First-principles data

Q: What does DFT-LDA give for ZrCa₆Se₈ (Fm3̄m, #225) (under an applied pressure of 2 GPa)?
A: The calculated minimum direct band gap is 1.311 eV.

Task: estimate the HSE06 hybrid DFT result for BTe (R3m, #160).
Answer: calculated minimum direct band gap 3.389 eV

Task: estimate the HSE06 hybrid DFT result for Tl3NbO4 (Imm2).
Answer: calculated minimum direct band gap 3.815 eV

Task: estimate the HSE06 hybrid DFT result for Au₃As (Pm3̄m, #221).
Answer: calculated minimum direct band gap 1.243 eV